Calculated properties

At the DFT (r2SCAN) level, the 237Np Mössbauer spectrum of KLiNp2Cl8 [P-1] shows an isomeric shift of Np referred to NpAl$_2$ of 31 mm/s.

At the DFT (r2SCAN) level, the 237Np Mössbauer spectrum of Cs$_2$KNpF$_6$ [R$\bar{3}$m] shows an isomeric shift of Np referred to NpAl$_2$ of 34 mm/s.

At the DFT (r2SCAN) level, the 237Np Mössbauer spectrum of SrPdNpO$_6$ [P$\bar{3}$1c] shows an isomeric shift of Np referred to NpAl$_2$ of -61 mm/s.

At the DFT (r2SCAN) level, the 237Np Mössbauer spectrum of Cs$_4$NpBr$_7$ [C2/m] shows an isomeric shift of Np referred to NpAl$_2$ of 29 mm/s.

According to DFT (r2SCAN), the 237Np Mössbauer spectrum of TlNpF$_5$ [Immm] has an isomeric shift of Np referred to NpAl$_2$ of -4 mm/s.

At the r2SCAN+rVV10 level, the 237Np Mössbauer spectrum of K3LiNp2S6 [C2/m] shows an isomeric shift of Np referred to NpAl$_2$ of -4 mm/s.